Computed values

## gas-phase dissociative electron attachment e⁻ + LaMe3 → LaMe2⁻ + CH3
CCSD(T)//ωB97X-D3(BJ) results
remark: not checked against measurements
thermodynamic threshold energy at 0 K: 1.69 eV

## polar orthorhombic HfO2 (space group Pca2_1) with compensating V_O on 1.56% of O sites and Y on 6.25% of cation sites, the dopants filling adjacent cation planes normal to the b axis in turn, stress-free, Hf30Y2O63 cell, uniform polarization reversal through the tetragonal structure
HSE06 on r2SCAN+rVV10 geometries results
remark: not checked against measurements
energy barrier for polarization reversal: 58.3 meV per formula unit

## amorphous In-Zn oxide (In:Zn = 1:2), O atom (bonded to 1 In and 3 Zn; 3.69 Å from the defect) at an O vacancy holding two H (charge 0; as two H on metals; the missing O was bonded to 2 In and 2 Zn; nearest metals Zn at 1.9 Å, In at 2.1 Å, In at 2.2 Å, Zn at 3.0 Å and Zn at 3.3 Å)
LAK on r2SCAN geometries results
remark: such values missed their lab check; a learned potential made the glass
¹⁷O C_Q: -3.01 MHz

## O vacancy near the amorphous HfO2/amorphous Al2O3 interface, 4.1 Å into the amorphous HfO2 from interface 2, at a site bonded to 3 Hf
HSE06 results
remark: one site in one model; the glass itself may hold the carrier; this method missed its lab check; includes rebonding
unrelaxed trap level (0 → +1, initial-state geometry) above the valence band top of amorphous HfO2: 3.50 eV
lattice relaxation energy following the vertical 0 → +1 transition: 1.32 eV
ΔQ (+1/0): 14.0 amu^½ Å

## EtOH adsorbed on α-cristobalite SiO2(101) with 4.9 single silanols per nm², coverage 0.61 per nm², intact
r2SCAN+rVV10 results
O-H(surf)···O hydrogen bond length (shortest, H···O): 1.72 angstrom
largest change in C–O bond distance upon adsorption: 0.018 angstrom
largest change in O–H bond distance upon adsorption: 0.017 angstrom

## substitutional N on an O site with added H near the amorphous HfO2/amorphous InGaZn4O7 interface, 2.7 Å into the amorphous InGaZn4O7 from interface 1
HSE06 results
remark: one site in one model; the passivant doesn't stay bonded at the defect; its depth differs with its charge; this method missed its lab check
one third of the trace of the 14N hyperfine tensor A, atom with the most spin, charge state +3: 38.0 MHz

## aqueous conversion of [Zn(H3SiO4)(OH)(H2O)4] (octahedral, singlet, ligand bound by 1 O, protonated at O ×3) to [Zn(H3SiO4)(OH)(H2O)2] (tetrahedral, singlet, ligand bound by 1 O, protonated at O ×3), balanced by liquid water; ligand, in any protonation state: silicate
LC-ωPBE-D3(BJ)/SMD//B3LYP-D4 with no outer waters results
remark: not checked against measurements
standard Gibbs free energy change at 25 °C: -22.2 kJ/mol

## bare amorphous InGaZnO4, Cl atom (bonded to Si; one of 2 alike) of intact adsorbed SiHCl3, coverage 0.86 per nm²
HSE06 ΔSCF on r2SCAN+rVV10 geometries results
remark: not checked against measurements; one small patch, and a learned potential made the glass; partly dissociated, with a bond stretched by over 18%; at best metastable, as a reacted form is lower
Cl 2p3/2 core-level shift (CLS) from the line of Cl bound to Si in gas-phase SiHCl3: -0.77 eV

## δ-ZnCl2(100) surface, ligand transfer Cl* + HCOOH → HCOO* + HCl, which hands HCOO to a top Zn atom (originally bonded to 4 Cl), 1.82 nm² cell
r2SCAN+rVV10 results
net Bader charge on the reacting Cl atom at the saddle point: -0.47 e
net Bader charge on the reacting H atom at the saddle point: 0.46 e

## solid Zr(C8H16NO)4 (C8H16NO has SMILES CC(C)N=C([O-])C(C)(C)C), molecular crystal, space group Cc, 2 formula units per primitive cell
r2SCAN+rVV10//rev-vdW-DF2 results
remark: the same calculation in rev-vdW-DF2 missed its lab check on differences between like compounds; melting and decomposition are ignored
log10 vapour pressure (Pa) at 25 °C: -10.2
log10 vapour pressure (Pa) at 200 °C: 0.4
log10 vapour pressure (Pa) at 250 °C: 2.1
log10 vapour pressure (Pa) at 300 °C: 3.4
sublimation temperature T_sub at a vapour pressure of 1 mmHg: 526 K

## near-interface Si dangling bond (back bonds: 2 Si, 1 O) in a HfO2/SiO2/Si(001) stack, 0.5 Å into the Si from interface 4, the lower (001) face of Si against SiO2, total charge 0, reaction: Si-H + H2O → Si-OH + H2
HSE06 results
remark: one path at one site in one model; not checked against measurements
transition-state energy E_TS referenced to the isolated neutral passivated dangling bond and H2O(g): 1.25 eV

## adsorbed HfI4 on the hydroxylated (-111) surface of monoclinic ZrO2, with 4.5 bridging OH groups per nm², coverage 0.75 per nm², intact
r2SCAN+rVV10 results
remark: not checked against measurements; a bond of the surface opens
ΔE_ads (negative means binding): -3.30 eV

## single Bi atom on unsupported 1H-phase MoS2 monolayer with one substitutional O at an upper-face S site
rev-vdW-DF2 on r2SCAN+rVV10 geometries results
remark: the same calculation in r2SCAN+rVV10 missed its lab check
adsorption energy at the most stable site, relative to the isolated atom (positive = bound): 0.55 eV
penetration transition-state energy vs. free atom: 6.56 eV
relative energy of the deepest site (zero: adatom on pristine sheet): -0.14 eV
transition-state energy of through-layer migration, adatom on the pristine layer as reference: 6.96 eV

## the reaction Mo((CH3)3CN)2(N(CH3)2)2* → Mo(CH3C(CH2)(CH3)N)((CH3)3CN)(N(CH3)2)2* + H* on Si-terminated hexagonal MoSi2(10-11)
harmonic transition-state theory on optB88-vdW//rev-vdW-DF2 results
remark: the same calculation in rev-vdW-DF2 missed its lab check on barriers; a lower path, on which other bonds change too, may exist
log10(k_1/s⁻¹), forward step, T = 200 °C: -3.2
log10(k_1/s⁻¹), forward step, T = 300 °C: -0.5
log10(k_1/s⁻¹), forward step, T = 400 °C: 1.5
log10 of the backward rate constant in site⁻¹ s⁻¹ at 300 °C and unit coverages: -5.6
log10 of the reactive uptake coefficient per gas-surface collision at T = 300 °C: -4.6

## bare Ru(0001), dichlorobis(cyclopentadienyl)hafnium adsorbed, 1.01 nm² cell
r2SCAN+rVV10 results
nearest-neighbor distance from the molecule's Hf to surface Ru: 2.85 angstrom
nearest-neighbor distance from the molecule's Cl to surface Ru: 2.51 angstrom
nearest-neighbor distance from the molecule's C to surface Ru: 2.46 angstrom
percentage elongation of the most stretched Hf-Cl bond of the adsorbate: 13 %
Q_Bader(adsorbate): -0.19 e

## conversion of adsorbed CH3CH and adsorbed oxygen into adsorbed CH2CH and adsorbed OH on Cu(111)
RPBE//rev-vdW-DF2 results
E_act vs. separately adsorbed reactants: 0.69 eV